Calculated properties

| Compound | Case | Method | Remark | Result |
|---|---|---|---|---|
| a free-standing (011) film of 8 cation layers cut from monoclinic (P21/c) Hf0.5Zr0.5O2 | Hf and Zr in alternate planes, at -3% biaxial strain, bare | r²SCAN+rVV10 | not checked against measurements | average Bader charge on the cations of cation plane 7, counting from the surface of higher vacuum energy 2.62 e; average Bader charge on the cations of cation plane 8, counting from the surface of higher vacuum energy 2.57 e |
| a free-standing (011) film of 8 cation layers cut from polar orthorhombic (Pca21) HfO2 | polar axis c, in-plane lattice relaxed, with areas as cut, bare, faces named by its polarization as cut | r²SCAN+rVV10 | not checked against measurements; the film left that phase as it relaxed, and what it became depends on the search | cation Bader charge averaged over cation layer 7 (layer 1 at the positive polar face) 2.62 e; cation Bader charge averaged over cation layer 8 (layer 1 at the positive polar face) 2.61 e |